## WMo₅ (P2/m), (100)-oriented surface, 5.4 Å film
DFT (PBEsol) results
density of states N(E) averaged over approximately EF ± 0.2 eV: 1.230 states/eV per atom

## Mn₃Ir, thin (0001)-oriented layer, about 8 Å thick, with Al for the outermost Mn
DFT (PBE) results
density of states N(E) averaged over approximately EF ± 0.2 eV: 0.850 states/eV per atom

## ordered TaAs₀.₅P₀.₅, thin (010)-oriented layer, about 8 Å thick ({100} on the underlying tetragonal axes)
PW91 results
density of states N(E) averaged over approximately EF ± 0.2 eV: 0.630 states/eV per atom

## L12 MnNi₃, (111)-oriented surface, 4.0 Å film
DFT (PBEsol) results
density of states N(E) averaged over approximately EF ± 0.2 eV: 1.248 states/eV per atom
near-EF spin polarization: -39.88 %
largest on-site spin moment: 3.447 μB

## RbFe₂Bi₂ (I4/mmm), (101)-oriented surface, 7.0 Å film
DFT (PBEsol) results
density of states N(E) averaged over approximately EF ± 0.2 eV: 0.822 states/eV per atom
near-EF spin polarization: 3.81 %
largest on-site spin moment: 2.502 μB

## Au, (111)-oriented surface, 9.4 Å film
MS2 results
density of states N(E) averaged over approximately EF ± 0.2 eV: 0.305 states/eV per atom

## CoNiSi₄ (R-3m)
DFT (PBE) results
density of states N(E) averaged over approximately EF ± 0.2 eV: 0.190 states/eV per atom

## CeNi₂GaAs (I4mm)
DFT (PBEsol) results
remark: doubtful
density of states N(E) averaged over approximately EF ± 0.2 eV: 1.301 states/eV per atom

## VWN2 (Imm2), (100) surface, 8.5 Å film
DFT (r2SCAN) results
density of states N(E) averaged over approximately EF ± 0.2 eV: 0.381 states/eV per atom

## FeB-type TiSi (Pnma), (100)-oriented surface, 12.9 Å film
DFT (PBEsol) results
density of states N(E) averaged over approximately EF ± 0.2 eV: 0.530 states/eV per atom

## ordered NiGe₀.₅Si₀.₅ (Pmm2)
SCAN results
density of states N(E) averaged over approximately EF ± 0.2 eV: 0.282 states/eV per atom
average vF: 6.119 10⁵ m/s

## hcp Cu, (11-20)-oriented surface, 3.8 Å film
DFT (PBE) results
density of states N(E) averaged over approximately EF ± 0.2 eV: 0.298 states/eV per atom

## rock-salt ScC (Fm-3m), (001)-oriented surface, 18.5 Å film
DFT (PBEsol) results
density of states N(E) averaged over approximately EF ± 0.2 eV: 0.735 states/eV per atom

## TiCrO4 (Cmmm), (100) surface, 9.6 Å film
optB88-vdW results
density of states N(E) averaged over approximately EF ± 0.2 eV: 0.354 states/eV per atom
near-EF spin polarization: 100 %
largest on-site spin moment: 2.107 μB

## Zr₂Si (I4/mcm), (101)-oriented surface, 4.1 Å film
DFT (PBE) results
density of states N(E) averaged over approximately EF ± 0.2 eV: 1.044 states/eV per atom

## AgCuSn (I4/mmm), (001)-oriented surface, 6.3 Å film
DFT (PBEsol) results
density of states N(E) averaged over approximately EF ± 0.2 eV: 0.279 states/eV per atom